DFT results

rev-vdW-DF2 predicts that rhombohedral B₂O₃ (R3̄c) (ε_biax = +1% in the (0001) plane) has a calculated Eg of 4.47 eV. In experiments on unstrained B2O3 (α, hexagonal, P3121), the band gap is 9.0 eV.

HSE06 gives LiLaTiO4 (P4/nmm) (-0.75% biaxial strain in the (001) plane) a calculated lowest direct bandgap of 4.047 eV.

TPSS predicts that HfZrNb2O8 (P2) (on the lattice of HfZrTi2O8) (remark: doubtful) has an electronic density of states near the Fermi level (within about 0.4 eV) of 0.497 states/eV per atom.

GW (G0W0@PBE) predicts that Al2PAs (R3m) (+0.5% biaxial strain in the (0001) plane) has a calculated Eg of 2.09 eV.